Calculations on an O atom (bonded to 1 In, 1 Ga and 1 Zn; 3.31 Å from the defect) at an O vacancy holding two H (charge 0; as two H on metals; the missing O was bonded to 1 Ga and 2 Zn; nearest metals Zn at 1.5 Å, Zn at 2.7 Å, Zn at 2.8 Å, Zn at 3.5 Å and Ga at 3.5 Å) in amorphous InGaZnO4 with r²SCAN (remark: such values missed their lab check; a learned potential made the glass; the structure isn't a minimum in HSE06; includes a lasting rearrangement of the glass) yield a ¹⁷O quadrupolar coupling constant C_Q of 4.74 MHz and an EFG asymmetry parameter η of 0.52.